Calculations on C11H16O5 (space group P-1) with r²SCAN+rVV10 yield a mean Bader basin volume (C) of 7.3 Å³, a mean Bader basin volume (H) of 5.8 Å³ and a mean Bader basin volume (O) of 17.4 Å³.
With r2SCAN, we obtain for Al5 Mg3 Sr4 (space group P63/mmc) a mean Bader basin volume (Sr) of 21.5 Å³, a mean Bader basin volume (Mg) of 26.8 Å³ and a mean Bader basin volume (Al) of 29.8 Å³.
With r2SCAN, we obtain for Au3 Ga1 Sb1 (space group P21/m) a mean Bader basin volume (Au) of 24.8 Å³, a mean Bader basin volume (Ga) of 16.3 Å³ and a mean Bader basin volume (Sb) of 25.2 Å³.
Calculations on O8 Ta2 Te1 (space group C2/m) with r2SCAN yield a mean Bader basin volume (Ta) of 10.7 Å³, a mean Bader basin volume (Te) of 8.0 Å³ and a mean Bader basin volume (O) of 16.2 Å³.